Simulation summary

| compound | case | method | remark | ¹¹⁵In C_Q [MHz] |
|---|---|---|---|---|
| amorphous InGaZnO4 generated with a cooling rate of 270 K/ps | In atom (bonded to 6 O; 2.66 Å from the defect) at interstitial H (charge -1; as a hydroxyl; nearest metals Ga at 2.4 Å, In at 2.5 Å, Zn at 2.6 Å, In at 2.7 Å and Zn at 2.7 Å) | LAK on r2SCAN geometries | such values missed their lab check, which had only other elements; a learned potential made the glass; it may ionize in a larger cell; metals trap two of the electrons, and in HSE06 such forms are almost never as stable as charge +1; includes a lasting rearrangement of the glass; the sign means little, as η is near 1 | -169 |
| amorphous In2O3 | In atom (bonded to 5 O; to 6 O without the defect; 2.99 Å from the defect) at interstitial H (charge -1; as a hydroxyl; nearest metals In at 2.6 Å, In at 2.7 Å, In at 2.8 Å, In at 2.9 Å and In at 3.0 Å) | HSE06 on r2SCAN geometries | such values missed their lab check, which had only other elements; a learned potential made the glass; metals trap two of the electrons, and in HSE06 such forms are almost never as stable as charge +1; includes a lasting rearrangement of the glass | 194 |
| amorphous ternary oxide containing indium and gallium in a mole ratio of 3 to 1 | In atom (bonded to 6 O; 2.77 Å from the defect) at interstitial H (charge +1; as a hydroxyl; nearest metals In at 2.4 Å, Ga at 2.7 Å, In at 2.7 Å, In at 2.8 Å and In at 2.9 Å) | LAK on r2SCAN geometries | such values missed their lab check, which had only other elements; a learned potential made the glass | 359 |
| In-Ga-Zn oxide (amorphous, 10:1:1 metal atomic ratio) | In atom (bonded to 5 O and 1 H; to 6 O without the defect; 2.01 Å from the defect) at an O vacancy holding one H (charge -1; as H on metal; the missing O was bonded to 3 In; nearest metals In at 2.1 Å, In at 2.2 Å, In at 2.4 Å, Ga at 2.9 Å and In at 3.5 Å) | LAK on r2SCAN geometries | such values missed their lab check, which had only other elements; a learned potential made the glass; it may ionize in a larger cell; metals trap two of the electrons, and in HSE06 such forms are almost never as stable as charge +1; includes a lasting rearrangement of the glass | 63 |